Calculations on CHCHC(ads) → CCHC(ads) + H(ads) on the Ir(211) surface with rev-vdW-DF2 (remark: not checked against measurements) yield a reaction energy (each species adsorbed separately) of 0.35 eV.

With r2SCAN on r2SCAN+rVV10 geometries, we obtain for the reaction Si-O + NH3 → Si-NH2 + H-O of one molecule with one Si-O bond in amorphous Al2SiO5 (at one 1.6 Å bond picked for a low product, with the attacked Si bonded to 4 O, and the leaving O to 1 Si and 1 Al at an angle of 156° to the bond) (remark: the same calculation in r2SCAN+rVV10 missed its lab check on reaction energies; a learned potential made the glass; other bonds change too; the search is unsure in glasses with a metal) a reaction energy (from the free gas and the empty glass, negative if favourable) of -0.25 eV.

With RPBE//rev-vdW-DF2, we obtain for RuOF4(ads) → RuOF3(ads) + F(ads) on the Ru(0001) surface (remark: this method puts whole depositions too far uphill) a reaction energy (each species adsorbed separately) of -0.56 eV.

Calculations on the reaction Ru(tmm)(CO)3 → Ru(tmm)(CO)2* + CO (Ru(tmm)(CO)3 = tricarbonyl(trimethylenemethane)ruthenium) at a full inhibitor layer of benzotriazole (bound by benzotriazole + OH* → C6H4N3* + H2O; 2.1 per nm²) on amorphous SiO2 with 4.1 OH per nm² (1.45 nm² cell) with rev-vdW-DF2//r2SCAN+rVV10 (remark: not checked against measurements; one patch of a glass that a learned potential made; the slab has a lower form) yield a reaction energy (from the separated reactants to the adsorbed products) of 1.12 eV and a reaction energy (from the separated reactants to the separated products) of 1.32 eV.

Calculations on the reaction CuI* + Si(CH3)3* → Cu* + SiI(CH3)3* on Cu(111) with r2SCAN+rVV10//rev-vdW-DF2 (remark: this method puts whole depositions too far uphill) yield a reaction energy (each species adsorbed separately) of 1.00 eV.

With optB88-vdW//rev-vdW-DF2, we obtain for HCHO(ads) → HCO(ads) + H(ads) on the Mo(110) surface (remark: not checked against measurements) a reaction energy (each species adsorbed separately) of -0.44 eV.

With RPBE//rev-vdW-DF2, we obtain for the reaction NH2* + O* → NH* + OH* on Rh(211) (remark: not checked against measurements) a reaction energy (each species adsorbed separately) of 0.21 eV.

With r2SCAN+rVV10//rev-vdW-DF2, we obtain for MoCl2_ads → MoCl_ads + Cl_ads on silicon-terminated tetragonal MoSi2(112) (remark: this method puts whole depositions too far uphill) a reaction energy (each species adsorbed separately) of -0.13 eV.

With PBE0-D3(BJ) on r2SCAN+rVV10 geometries, we obtain for the reaction Si-N + H2S → Si-SH + H-N of one molecule with one Si-N bond in a-Si3N4 (attack at Si 4-fold coordinated by N, leaving N 3-fold coordinated by Si at 118° and 132° to the reacting bond, one 1.65 Å bond chosen for low TS and product energies) (remark: the same calculation in r2SCAN+rVV10 missed its lab check on reaction energies; a learned potential made the glass; the molecule splits at another bond first; the attacked bond doesn't fully break) a reaction energy (from the free gas and the empty glass, negative if favourable) of -0.11 eV.

With RPBE//rev-vdW-DF2, we obtain for the reaction SiHCl* → SiCl* + H* on Si-terminated CoSi2(111) (remark: not checked against measurements) a reaction energy (each species adsorbed separately) of -0.29 eV.

With RPBE//rev-vdW-DF2, we obtain for the fragmentation of adsorbed Al(CH3)3I into Al(CH3)2I and CH3 adspecies on Al-terminated Al3Ti(110) (remark: this method puts whole depositions too far uphill; an adsorbate has partly split) a reaction energy (each species adsorbed separately) of -0.20 eV.

Calculations on the reaction CH3CH* → CH3* + CH* on Si-terminated PtSi(011) (axes b < a < c) with r2SCAN+rVV10//rev-vdW-DF2 (remark: not checked against measurements; the surface itself rearranges) yield a reaction energy (each species adsorbed separately) of -0.18 eV.